HSE06 run on Ag2CdGeSe4 (#33), carriers: electrons finished: smallest HSE06 direct gap between the first and second conduction bands near the band edge (up to 5 eV) = 1.11 eV
HSE06 run on AgZn2GaS4 (I-42m) finished: smallest HSE06 direct gap between the first and second conduction bands near the band edge (up to 5 eV) = 1.33 eV
HSE06 run on RhSSb (#198) finished: smallest HSE06 direct gap between the first and second conduction bands near the band edge (up to 5 eV) = 0.00 eV, limited conduction-band DOS effective mass from HSE06 = 4.385 m_e
HSE06 run on TlSe-type InS2Tl (#140) finished: smallest HSE06 direct gap between the first and second conduction bands near the band edge (up to 5 eV) = 1.82 eV